At the G0W0@r²SCAN, with spin-orbit coupling where it matters, at 300 K level, Cd2SbAs3 [C2] (start: r²SCAN, carriers: holes) shows a p-type DOS effective mass m_d* at the G₀W₀ level of 0.30 m_0.

At the G0W0@r²SCAN, with spin-orbit coupling where it matters, at 300 K level, PbNb2O6 [P-31c] (start: r²SCAN, carriers: holes) shows a p-type DOS effective mass m_d* at the G₀W₀ level of 0.85 m_0.

At the G0W0@r²SCAN, with spin-orbit coupling where it matters, at 300 K level, cubic BaZrO3 [Pm-3m] shows a p-type DOS effective mass m_d* at the G₀W₀ level of 5.10 m_0.

At the G0W0@r²SCAN, with spin-orbit coupling where it matters, at 300 K level, Cd2Ge2AsP3 [C2] (start: r²SCAN, carriers: holes) shows a p-type DOS effective mass m_d* at the G₀W₀ level of 0.31 m_0.

According to G0W0@r²SCAN, with spin-orbit coupling where it matters, at 300 K, ThRuP8 [P-31c] (start: r²SCAN, carriers: holes) has a p-type DOS effective mass m_d* at the G₀W₀ level of 3.12 m_0.

At the G0W0@r²SCAN, with spin-orbit coupling where it matters, at 300 K level, rhombohedral BaTiO3 [R3m] shows a p-type DOS effective mass m_d* at the G₀W₀ level of 4.91 m_0.

According to G0W0@r²SCAN, with spin-orbit coupling where it matters, at 300 K, In4Ca2As3P [P3m1] (start: r²SCAN, carriers: holes) has a p-type DOS effective mass m_d* at the G₀W₀ level of 0.36 m_0.

According to G0W0@r²SCAN, with spin-orbit coupling where it matters, at 300 K, SnScSe3 [P-31m] (start: r²SCAN, carriers: holes) has a p-type DOS effective mass m_d* at the G₀W₀ level of 3.68 m_0.

According to G0W0@r²SCAN, with spin-orbit coupling where it matters, at 300 K, SnSr3Se2S2 [Cm] (start: r²SCAN, carriers: holes) has a p-type DOS effective mass m_d* at the G₀W₀ level of 0.20 m_0.

According to G0W0@r²SCAN, with spin-orbit coupling where it matters, at 300 K, zinc silicon arsenide [P-4m2] has a p-type DOS effective mass m_d* at the G₀W₀ level of 0.28 m_0.

According to G0W0@r²SCAN, with spin-orbit coupling where it matters, at 300 K, Tl2Ge2O5 [Pbcn] (start: r²SCAN, carriers: holes) has a p-type DOS effective mass m_d* at the G₀W₀ level of 1.50 m_0.

At the G0W0@r²SCAN, with spin-orbit coupling where it matters, at 300 K level, cadmium germanium phosphide chalcopyrite shows a p-type DOS effective mass m_d* at the G₀W₀ level of 0.33 m_0.

At the G0W0@r²SCAN, with spin-orbit coupling where it matters, at 300 K level, alpha-alumina [R-3c] shows a p-type DOS effective mass m_d* at the G₀W₀ level of 4.32 m_0.

According to G0W0@r²SCAN, with spin-orbit coupling where it matters, at 300 K, HfGe3O8 [C2/m] (start: r²SCAN, carriers: holes) has a p-type DOS effective mass m_d* at the G₀W₀ level of 1.77 m_0.

At the G0W0@r²SCAN, with spin-orbit coupling where it matters, at 300 K level, Ga2SbAs [Pmn21] (start: r²SCAN, carriers: holes) shows a p-type DOS effective mass m_d* at the G₀W₀ level of 0.21 m_0.

According to G0W0@r²SCAN, with spin-orbit coupling where it matters, at 300 K, In2SrP2 [P63/mmc] (start: r²SCAN, carriers: holes) has a p-type DOS effective mass m_d* at the G₀W₀ level of 0.31 m_0.

At the G0W0@r²SCAN, with spin-orbit coupling where it matters, at 300 K level, AlGaO3 [R-3] shows a p-type DOS effective mass m_d* at the G₀W₀ level of 6.14 m_0.

At the G0W0@r²SCAN, with spin-orbit coupling where it matters, at 300 K level, B2AsP [P-4m2] shows a p-type DOS effective mass m_d* at the G₀W₀ level of 0.41 m_0.

At the G0W0@r²SCAN, with spin-orbit coupling where it matters, at 300 K level, HfGe2O6 [P42/mnm] (start: r²SCAN, carriers: holes) shows a p-type DOS effective mass m_d* at the G₀W₀ level of 2.25 m_0.

According to G0W0@r²SCAN, with spin-orbit coupling where it matters, at 300 K, silicon carbide [P63] (start: r²SCAN, carriers: holes) has a p-type DOS effective mass m_d* at the G₀W₀ level of 1.56 m_0.

At the G0W0@r²SCAN, with spin-orbit coupling where it matters, at 300 K level, In8As7P [F-43m] shows a p-type DOS effective mass m_d* at the G₀W₀ level of 0.62 m_0.

According to G0W0@r²SCAN, with spin-orbit coupling where it matters, at 300 K, Ga7AlSb4As4 [P-42m] (start: r²SCAN, carriers: holes) has a p-type DOS effective mass m_d* at the G₀W₀ level of 0.22 m_0.

According to G0W0@r²SCAN, with spin-orbit coupling where it matters, at 300 K, Ga4SbAs3 [P-43m] has a p-type DOS effective mass m_d* at the G₀W₀ level of 0.52 m_0.

At the G0W0@r²SCAN, with spin-orbit coupling where it matters, at 300 K level, chalcopyrite ZnSiSb2 (start: r²SCAN, carriers: holes) shows a p-type DOS effective mass m_d* at the G₀W₀ level of 0.29 m_0.

According to G0W0@r²SCAN, with spin-orbit coupling where it matters, at 300 K, α-PbO2-type germanium dioxide [Pbcn] (start: r²SCAN, carriers: holes) has a p-type DOS effective mass m_d* at the G₀W₀ level of 3.91 m_0.

At the G0W0@r²SCAN, with spin-orbit coupling where it matters, at 300 K level, AlZnSbTe [R3m] shows a p-type DOS effective mass m_d* at the G₀W₀ level of 0.39 m_0.

According to G0W0@r²SCAN, with spin-orbit coupling where it matters, at 300 K, ZrO2 [Pca21] has a p-type DOS effective mass m_d* at the G₀W₀ level of 2.36 m_0.

At the G0W0@r²SCAN, with spin-orbit coupling where it matters, at 300 K level, Th2GeO6 [Ccce] (start: r²SCAN, carriers: holes) shows a p-type DOS effective mass m_d* at the G₀W₀ level of 2.76 m_0.

According to G0W0@r²SCAN, with spin-orbit coupling where it matters, at 300 K, GaIn3Ba2P4 [P3m1] (start: r²SCAN, carriers: holes) has a p-type DOS effective mass m_d* at the G₀W₀ level of 0.24 m_0.